Computed values

Crystal & Symmetry & Case & Theory & Surface energy [J m⁻²] \\
\hline
Zr$_2$Cu$_2$Si$_3$ & P4/nmm & (110) facet & r²SCAN & 1.76 \\
Cu$_3$Sn$_4$ & C2/m & (20$\bar{1}$) facet & r²SCAN & 0.56 \\
CrNi$_{12}$Zn$_3$ & P4/mmm & (100) facet & r²SCAN & 2.27 \\
AlTaO$_4$ & P2/c & (010) facet & r²SCAN & 1.17 \\